DFT results

As substituting for S (site 3 of 3) in NbWS3Se (space group P3m1) (8.33% As) was studied in GFN1-xTB (tight binding), where its density of electronic states g(E) within roughly 0.4 eV on either side of the Fermi level equals 0.632 states/eV per atom.